| Compound | Symmetry | Theory | Minimum C–H interatomic distance [angstrom] | Minimum C–O interatomic distance [angstrom] |
|---|---|---|---|---|
| C$_5$H$_6$O$_3$ | P2$_1$2$_1$2$_1$ | r²SCAN+rVV10 | 1.09 | 1.20 |